First-principles data

ωB97M-V//ωB97X-D3(BJ) predicts that the gas-phase dissociation P(NEtMe)2(OH) → P(NEtMe)2 + OH (remark: not checked against measurements) has a ΔE_diss(0 K) of 4.19 eV. r²SCAN+rVV10 gives a surface Cu atom (bonded to 9 Cu, and to Ru of the adsorbate; level with the adsorbate-free surface's top heavy atom) beside intact adsorbed RuCpEt(CO)2 on bare Cu(111) slab (at a coverage of 1.14/nm²) a length of the shortest copper–copper bond of 2.50 Å, a longest Cu–Cu bond length of 2.53 Å and a Cu(surface)-Ru(adsorbate) bond distance of 3.01 Å. r²SCAN ΔSCF gives a Hf dopant on a Si site adjacent to a K interstitial in quartz (O2Si) in P3221 (charge +1, atom: K with 8 O at 2.42 to 2.98 Å and 3 Si at 2.96 to 3.09 Å, part of the defect) (remark: such values missed their lab check, which had only other elements) a K 2p core-level shift with respect to the potassium interstitial in the +1 charge state of -0.11 eV, an initial-state K 2p binding-energy shift with respect to the K interstitial with charge +1 of -0.10 eV and a final-state contribution to the K 2p core-level shift relative to interstitial K in charge state +1 of -0.01 eV. r2SCAN meta-GGA predicts that bulk ZnO (P63mc) in which phosphorus occupies 2.78% of the zinc positions (impurity density 1.2×10²¹ cm⁻³) (periodic neutral dopants, r2SCAN lattice of the undoped material, dopant site symmetry m, SOC not included) (remark: not checked against measurements; another form is close in energy, and other methods may prefer it) has a change in VBM energy due to doping, with the host atom cores as reference of 0.001 eV, a retained spectral weight at the valence band maximum (VBM) of 70 %, a P share of the VB edge of 0.1 %, an energy shift of the bottom of the conduction band on doping, with the cores of the host atoms lined up of 0.291 eV, a CBM spectral weight of 71 % and a P character of the CBM of 10 %.